Simulation summary

- Cs2NaVClF5 (I4mm), spins alternating (110) planes: DFT-HSE06 calculated band gap 3.66 eV
- L12 SnPt3 (Pm-3m), +1.8% shear strain between [110] and [001]: DFT-r2SCAN calculated band gap 0.00 eV
- trigonal V5Ta4 (P-3m1), on the lattice of Ta4Nb5: HSE12s calculated band gap 0.00 eV
- orthorhombic NiPt4RuSi4 (Amm2), +1% uniaxial strain along [100]: DFT-HSE06 calculated band gap 0.00 eV
- rhombohedral PbLa2BaO6 (R-3): B3PW91 calculated band gap 4.09 eV
- orthorhombic C2H6Br5SeTa (Cmc21), on the lattice of C2H6Cl5SeTa: ωB97X calculated band gap 7.50 eV
- trigonal AlSiO3 (P-31m): DFT-HSE06 calculated band gap 6.84 eV
- tetragonal Al4InAs4Sb (I-4m2): MN15 calculated band gap 2.84 eV
- orthorhombic strontium orthogermanate (Ama2): DFT-HSE06 calculated band gap 4.94 eV
- orthorhombic Au2V (Cmcm): vdW-DF2 calculated band gap 0.00 eV
- rhombohedral Al6BP7 (R3m): optB88-vdW calculated band gap 1.14 eV
- monoclinic CoCaF5 (C2/m), -1% biaxial strain in the (001) plane: DFT-HSE06 calculated band gap 4.43 eV
- monoclinic BiNb2S6 (C2/m), -1.5% biaxial strain in the (001) plane, other dimensions held: DFT-PBEsol calculated band gap 0.00 eV
- monoclinic SnPdTeSe3 (P21), -1% uniaxial strain along [010]: rev-vdW-DF2 calculated band gap 0.21 eV
- monoclinic SnZrHfS3Se3 (Cm), on the lattice of HfZrTiS3Se3: PBE0 calculated band gap 1.51 eV
- tetragonal Al2GaCo3 (I4/mmm), I4/mmm order with 67% unlike pairs: PBEsol+DMFT calculated band gap 0.00 eV